Calculated properties

trigonal BaTiNb<sub>2</sub>O<sub>8</sub> (P-3m1, No. 164); DFT-PBEsol; G<sub>Hill</sub> 26.87 GPa; Hill-averaged Young's modulus 71.53 GPa; second-order elastic constant C<sub>11</sub> 131.4 GPa; second-order elastic constant C<sub>12</sub> 77.44 GPa; second-order elastic constant C<sub>13</sub> 35.41 GPa
orthorhombic Ca<sub>2</sub>C<sub>3</sub> (Pnnm, No. 58); DFT-PBEsol; average high-frequency dielectric constant 6.185; zero-frequency electronic refractive index (directional average) 2.487
tetragonal ordered FrNaTe<sub>0.25</sub>Se<sub>0.75</sub> (I4mm, No. 107); DFT-PBEsol; average high-frequency dielectric constant 4.670; zero-frequency electronic refractive index (directional average) 2.161; birefringence Δn (n<sub>e</sub> − n<sub>o</sub>) -0.011
cubic Mo<sub>6</sub>RuCo (Pm-3, No. 200); PET-OMat-S (machine-learned potential); lowest Γ-point phonon frequency excluding acoustic modes (imaginary reported as negative) 130.9 1/cm
cinnabar (HgS) (P3<sub>2</sub>21, No. 154), +0.75% shear strain between [0001] and [1-100]; DFT (LDA); elastic strain energy 0.121 meV atom⁻¹; shear stress σ<sub>s</sub> 0.250 GPa
V3C2N (Immm), +1.5% biaxial strain in the (001) plane, other dimensions held; MACE-MPA-0 (machine-learned potential) (remark: without LO-TO splitting); maximum zone-center phonon frequency (no LO-TO splitting) 651 1/cm
hexagonal ordered NbSe<sub>0.25</sub>S<sub>0.75</sub> (P-6m2, No. 187); DFT (r2SCAN); crystallographic density D<sub>x</sub> 6.987 g/cm^3; mean nearest-neighbour distance 2.536 Å; lattice constant a 6.686 Å; c-axis lattice parameter 3.357 Å; average bond length from S to its 6 closest atoms 2.522 Å; average bond length from Se to its 6 closest atoms 2.678 Å
rhombohedral LaAgO<sub>3</sub> (R-3c, No. 167); hybrid DFT (HSE06); formation enthalpy -1.55 eV per atom